Calculated properties

Formula & Space group & Case & Functional & Remark & Result \\
\hline
tetragonal Mo$_3$VTa$_2$ & P4/mmm & (110) face, 8.9 Å thick & LDA & doubtful: it includes the strain energy of another functional's geometry & surface energy 3.2 J/m2 \\
hexagonal PtCaAs & P$\bar{6}$m2 & (11$\bar{2}$0) face, 8.4 Å thick & MVS & - & density of states within about 0.2 eV of the Fermi level 0.633 states/eV per atom \\